Calculated properties

- phosphosilicate glass (PSG) with P:Si = 1:8 (Si32P4O74 model), reaction Si-O + H2O → Si-OH + H-O of one molecule with one Si-O bond, local geometry of one site selected for a low transition state: Si–O 1.62 Å, Si–O–Si 132°, 4 O nearest neighbours at the attacked Si, 2 Si at the leaving O: transition-state theory on r²SCAN+rVV10 (remark: not checked against measurements; the glass is a bond-switching model; no tunnelling or back reaction) decadic logarithm of the kinetic prefactor in s⁻¹ with the zero-point vibrational term at 25 °C 14.9, log₁₀ k (k in s⁻¹, from the reactant complex, 400 °C) 7.6, log₁₀ of the pseudo-first-order rate constant per bond in s⁻¹, in equilibrium with gas at 1 bar and 400 °C 3.4, decadic logarithm of the kinetic prefactor in s⁻¹ with the zero-point vibrational term at 400 °C 13.8, log₁₀ k (k in s⁻¹, from the reactant complex, 900 °C) 9.9, log₁₀ of the pseudo-first-order rate constant per bond in s⁻¹, in equilibrium with gas at 1 bar and 900 °C 4.1
- Si-rich a-SiN:H with 13 at.% H (Si52N56H16 model), reaction Si-N + H2O → Si-OH + H-N of one molecule with one Si-N bond, at one 1.73 Å bond picked as typical, with the attacked Si bonded to 1 H, 2 N and 1 Si, and the leaving N to 3 Si at angles of 108° and 127° to the bond, at the transition state: r²SCAN+rVV10 (remark: the glass is a bond-switching model; the attacked bond doesn't fully break) imaginary frequency (rest of the glass fixed) 1092 1/cm, internuclear distance r between the attacked silicon and the leaving nitrogen 2.02 Å, distance between the attacked Si and the O of the molecule 1.78 Å, distance between the attacking molecule's oxygen and the transferring hydrogen 1.15 Å, distance of the transferred hydrogen atom from the leaving nitrogen atom 1.39 Å